Computed values

When GeSi2N4 [Pm, #6] (-0.8% isotropic strain within the (001) plane) is calculated with DFT (PBE), the volume is 11 Å³/atom.
As measured, unstrained MnTe (NiAs type, P63/mmc) has an ordered moment of 5 μB (for Mn). When MnTe [Cmcm, #63] (+2.4% axial strain in the [010] direction) is calculated with DFT (r2SCAN), the density of states within about 0.4 eV of the Fermi level is 0.271 states/eV per atom and the largest spin moment on one atom is 4.022 μB.
We ran DFT (PBEsol) on TiGe2O6 [C2] (on the lattice of TiSi2O6) (remark: without LO-TO splitting) and found that its top optical phonon is 938 cm-1.
We ran DFT (PBE) on Hg2SSe [P3m1] and found that its lattice constant a is 4.336 Å, its lattice constant c is 7.100 Å, its density is 7.357 g/cm³, its mean distance to the nearest neighbour is 2.630 Å, its shortest distance from Se to its first shell of neighbours is 2.688 Å and its longest distance from Se to its first shell of neighbours is 2.720 Å.